Q: What does DFT (PBE) give for monoclinic IrPd$_2$Ni$_5$Si$_8$ in Pm, No. 6?
A: The d$_{min}$(Ir–first shell) is 2.397 Å and the maximum distance from Ir to its first-shell neighbors is 2.907 Å.

Task: estimate the DFT (PBEsol) result for monoclinic Na$_4$RuIrO$_6$ in C2, No. 5.
Answer: d$_{min}$(Ir–first shell) 2.047 Å and maximum distance from Ir to its first-shell neighbors 2.056 Å